Calculations on BT2 (space group C2/m) with r²SCAN with independent particles and HSE06's gap, at 589 nm yield a birefringence at 589 nm, if that lies below the direct gap of 0.046 and a refractive index at 589 nm, if that lies below the direct gap of 2.25.

With r²SCAN, we obtain for OsLaGe₃ (space group I4mm) a formation energy of -0.56 eV/atom.